With r2SCAN+rVV10, we obtain for a (001) slab of Cu4Ti [#62] (19.2 Å thick film) a workfunction of 4.87 eV.

With MGGAC, we obtain for a (110) surface slab of PdFe2Ti3 (thickness t ≈ 8 Å (ordered-cell indices)) a workfunction of 4.48 eV.

With DFT (PBEsol), we obtain for the (001) surface of Nb3Ga2C [P4132] (7.0 Å film) a workfunction of 3.93 eV.

With DFT (r2SCAN), we obtain for a (10-10) surface slab of AlK2F6 (thickness ≈ 10 Å, indices referred to the ordered cell, Rb substituted for the outermost K) a workfunction of 7.27 eV.

With r2SCAN+SOC, we obtain for a (11-20) slab of CuPd2Mg6 [#164] (9.1 Å thick film) a workfunction of 3.92 eV.

With DFT (r2SCAN), we obtain for a 2D slab of WTaS3Se (remark: doubtful) a workfunction of 5.66 eV.

Calculations on a (110) slab of ordered Hf0.5Ti1.5CN [#99] (10.9 Å thick film) with DFT (PBEsol) yield a workfunction of 3.37 eV.

Calculations on a (11-20) slab of PtSrSb [#187] (9.0 Å thick film) with r2SCAN+SOC yield a workfunction of 3.84 eV.